Crystal  Space group  Case  Functional  Total (electronic + ionic) dielectric constant passed to AMSET  Effective POP energy [meV]
MgBeSi2P4  I-4  -  phonons at Γ and the response to a field (r²SCAN+rVV10)  10.2  61
Bi4Te3S3  R3m  -  phonons at Γ and the response to a field (r²SCAN+rVV10)  64.7  24
orthorhombic ordered MgTe0.75Se0.25  Pmm2, no. 25  temperature: 600, bands: hse06, carriers: holes, doping: 19  phonons at Γ and the response to a field (r²SCAN+rVV10)  7.2  37
rock-salt MgS  -  temperature: 300, bands: hse06, carriers: holes, doping: 19  phonons at Γ and the response to a field (r²SCAN+rVV10)  13.8  51
monoclinic Ca2P2Se6  P21/c, no. 14  -  phonons at Γ and the response to a field (r²SCAN+rVV10)  10.9  24
orthorhombic Mg4TiN4  Cmcm, no. 63  temperature: 900, bands: hse06, carriers: holes, doping: 19  phonons at Γ and the response to a field (r²SCAN)  11.8  81
Lu2S3  R-3c  -  phonons at Γ and the response to a field (r²SCAN)  14.9  38
scheelite SrWO4  -  -  phonons at Γ and the response to a field (r²SCAN+U)  8.7  44
Ga4GeSb2S  I-42m  -  phonons at Γ and the response to a field (r²SCAN+rVV10)  17.4  32
orthorhombic Na2SiO3  Cmc21, no. 36  -  phonons at Γ and the response to a field (r²SCAN)  5.1  61
tetragonal CuAlTe2  I-42d, no. 122  -  phonons at Γ and the response to a field (r²SCAN)  10.1  35
orthorhombic Sr2Ge  Pnma  -  phonons at Γ and the response to a field (r²SCAN)  24.9  17